Calculated properties

Within LDA, RuNbTa in Fmm2, #42 is found to have an energy of mixing from Ta2Ru and Nb2Ru in the I4/mmm structure of -2.109 meV/atom.